Computed values

Cd3S2Se (No. 43), Sb_Se, substitution level 1/4 by PBEsol+D3(BJ) (remark: doubtful: the moment doesn't fit the electron count, so bands are partly filled on this k-mesh) => net spin magnetisation per cell 0.774 μB, maximum spin magnetic moment on a single atom 0.344 μB
BaNi2As2O8 (No. 148), Ge_As, substitution level 1/8 by r2SCAN => net spin magnetisation per cell 15 μB, maximum spin magnetic moment on a single atom 1.676 μB
Al7P5As2 (No. 160), neutral V_As (site 1 of 2), 56-atom simulation cell by LDA (remark: doubtful: the moment doesn't fit the electron count, so bands are partly filled on this k-mesh) => net spin magnetisation per cell 0.567 μB, maximum spin magnetic moment on a single atom 0.120 μB
Sn7ZnO8 (Amm2), Cu substituting for Sn (site 2 of 5), 1 in 14 by r²SCAN+D3(BJ) => net spin magnetisation per cell 1 μB, maximum spin magnetic moment on a single atom 0.642 μB
GaAl5PAs5 (No. 146), neutral V_As (site 1 of 3), 24-atom simulation cell by vdW-DF2 (remark: doubtful) => net spin magnetisation per cell 0.204 μB, maximum spin magnetic moment on a single atom 0.014 μB
Ti3Co5 (Pbam), neutral H interstitial, 32-atom cell by r2SCAN (remark: doubtful: two programs disagree under PBEsol) => net spin magnetisation per cell 15.64 μB
Mo3VS5Se3 (No. 156), neutral S_Mo (site 1 of 3), 36-atom simulation cell by HISS => net spin magnetisation per cell 3.408 μB, maximum spin magnetic moment on a single atom 1.214 μB
KRhTe2 (No. 164), Ru_Rh, substitution level 1/9 by optB88-vdW => net spin magnetisation per cell 0.996 μB, maximum spin magnetic moment on a single atom 0.411 μB
Rb4MnBr6 (R-3c), neutral Br vacancy, 44-atom cell by r2SCAN => net spin magnetisation per cell 19 μB, maximum spin magnetic moment on a single atom 4.636 μB
ordered Mg0.75Cd0.25Se (No. 215), Sb_Se, substitution level 1/16 by PBEsol+SOC (remark: doubtful: the moment doesn't fit the electron count, so bands are partly filled on this k-mesh) => net spin magnetisation per cell 0.759 μB, maximum spin magnetic moment on a single atom 0.158 μB, maximum absolute site-resolved orbital moment m_orb 0.031 μB
rock-salt SrO (Fm-3m), Rh substituting for Sr, 1 in 27 by r²SCAN+D3(BJ)-ATM (remark: doubtful: a missing or small moment may come from starting with too little spin, or none) => net spin magnetisation per cell 1 μB, maximum spin magnetic moment on a single atom 0.931 μB
chalcopyrite AgGaSe2, Ir_Ag, substitution level 1/8 by LDA (remark: doubtful: the moment doesn't fit the electron count, so bands are partly filled on this k-mesh) => net spin magnetisation per cell 0.904 μB, maximum spin magnetic moment on a single atom 0.447 μB